First-principles data

* TiCo2Pt (P4/mmm, no. 123), biaxially strained by -1.5% in the (001) plane: SevenNet-l3i5 (machine-learned potential) average volume per atom 13 Å³/atom